DFT results

imidazole adsorbed on Si(100)-(2×1), with one OH and one H on each dimer, and every OH on the same side of the row, coverage 0.85 per nm², intact | HSE06-D3//r²SCAN+rVV10 (remark: not checked against measurements) | adsorption energy (negative if bound) -0.82 eV
amorphous mixed oxide of indium, gallium and zinc in the atomic proportions 10:1:1, O atom (bonded to 4 In at 2.13 to 2.25 Å), quenched structure 1, no defects | DFT-r2SCAN (remark: such values missed their lab check; a learned potential made the glass; the sign means little, as η is near 1) | quadrupole coupling C_Q of ¹⁷O 2.63 MHz | field-gradient asymmetry η 0.95